MS-B86bl predicts that Cs4Mg2Cd2Sb3As (No. 42) (pressurized to 0.5 GPa) has a mean electron effective mass of 0.19 m_e.